Within PBEsol, Si: silicon with 4 H added, structure e5acfa is found to have an energy from the start of -2.82 eV.